{"compound": "C2H6 adsorbed on dried amorphous SiO2, with strained, exposed Si and 1.4 free OH per nm²", "system": "coverage 0.69 per nm², intact", "method": "rev-vdW-DF2//r²SCAN+rVV10", "remark": "the same calculation in r2SCAN+rVV10 missed its lab check; one small patch, and a learned potential made the glass; the surface is metastable, as it has a lower form", "adsorption energy (negative if bound) [eV]": -0.29}
{"compound": "NH3 adsorbed on Si(111)-(1×1)-F with monolayer F termination of the top Si atoms", "system": "coverage 0.87 per nm², intact", "method": "RPA@PBEsol//r²SCAN+rVV10", "remark": "not checked against measurements; an idealized termination", "adsorption energy (negative if bound) [eV]": -0.27}